beta-N₄Si₃ (space group P6₃/m), P-for-Si substitution next to a Ti-for-Si substitution (PSi–TiSi), charge +1, C1 symmetry, atom: the defect's P, with 4 N as neighbours
functional: RPBE at r²SCAN's lattice
highest local vibrational mode (LVM) frequency with only this atom allowed to move: 662 1/cm

Si, substitutional Mg atom (MgSi), charge +1, Td symmetry, atom: the defect's Mg, with 4 Si as neighbours
functional: HSE06 at r²SCAN's lattice
ω_E (stiffest axis, all other atoms clamped, 64-site cell, 1 k-point): 246 1/cm

GaN, Ca-for-Ga substitution next to a Li-for-Ga substitution (CaGa–LiGa), charge -2, Cs symmetry, atom: the defect's Li, with 4 N as neighbours
functional: r²SCAN
remark: the defect has a further local mode, which wasn't calculated; further local modes may be missing
highest local vibrational mode (LVM) frequency with only this atom allowed to move: 497 1/cm
single-atom vibrational frequency along the axis of intermediate stiffness with all other atoms frozen: 490 1/cm
ν̃_E (softest axis, all other atoms fixed): 441 1/cm

monoclinic HfO₂, C-for-O substitution (CO), charge -2, at a 4-fold site of O, C1 symmetry, atom: the defect's C, with 4 Hf as neighbours
functional: r²SCAN
highest local vibrational mode (LVM) frequency with only this atom allowed to move: 810 1/cm
single-atom vibrational frequency along the axis of intermediate stiffness with all other atoms frozen: 694 1/cm
ν̃_E (softest axis, all other atoms fixed): 656 1/cm